DFT results

Formula & Symmetry & Case & Theory & Remark & Valence band maximum below the vacuum level [eV] \\
\hline
(11-20)-oriented InSbO3 surface & R3m & 5.9 Å thick layer & HSE06 & doubtful: the cells may differ in a second way, such as a distortion that only some of them made, so their differences needn't come from the stated change & 7.36 \\
LiMgBN2 & I-4m2 & (100) surface, 7.6 Å film & rMS-RPBEl & - & 4.61 \\
(010)-oriented SrSbS2I surface & P21/m & 15.7 Å thick layer & r2SCAN & - & 5.37 \\
CrGaSe3 & P21/m & 2D form, 1-layer slab & r2SCAN & - & 5.75 \\
HgZnS2 & - & (110)-cut slab, ~8 Å thick, indexed on the ordered crystal's axes, outermost S replaced by Se & N12-SX & - & 6.08 \\
(010)-oriented LiMnF4 surface & P21/c & 9.3 Å thick layer & r2SCAN+rVV10 & - & 7.25 \\
CaPb2Br6 & C2/m & 2D form, N = 2 layers & sX-LDA & - & 7.62 \\
(010)-oriented In5N2P3 surface & Cm & 3.9 Å thick layer & optB88-vdW & - & 5.45 \\
(010)-oriented In2Ga2STe5 surface & Cm & 4.2 Å thick layer & HSE06 & - & 6.09 \\
GaN & - & (110)-cut slab, thickness of about 8 Å, with substitution of the outermost Ga by Sc & LDA & - & 3.14 \\
(010)-oriented BaC2 surface & C2/c & 4.7 Å thick layer & PBEsol & - & 4.21 \\
(010)-oriented Pb5SnS6 surface & C2/m & 18.7 Å thick layer & HSE06 & - & 4.18 \\